Calculated properties

With HSE, we obtain for Cd on Si's site in 4H-SiC (P63mc) (4H polytype, charge +1, spin 3/2, on the hexagonal site of Si, about C3v symmetry) (remark: such values missed their lab check; not corrected for spin contamination; values under 150 MHz may be the supercell's) a spin-spin contribution to the zero-field splitting D of 73 MHz and a magnitude of the spin-spin contribution to the fine-structure parameter E of 0.00 MHz.